r²SCAN run on amorphous InGaZnO4 (cooled at 3 K/ps), Ga atom (bonded to 4 O at 1.82 to 1.90 Å), defect-free, quenched sample 8 (remark: such values missed their lab check; a learned potential made the glass) finished: ⁷¹Ga NMR quadrupolar coupling parameter C_Q = 13.4 MHz, quadrupolar asymmetry parameter ηQ = 0.59